Calculated properties

second transition state in the aqueous cleavage of the Si-Si bond of SiH(OH)-Si on an edge of a ten-atom cage cut from silicon and capped with H, as on a (100) face (a cluster model of silicon) by OH⁻, 3 further explicit waters, etchant at 1 mol/L, associative path; at this point: Si-Si breaks | B3LYP-D4/C-PCM | length of the Si–Si bond to the leaving group 2.496 Å | modulus of the imaginary frequency ωi 78 cm⁻¹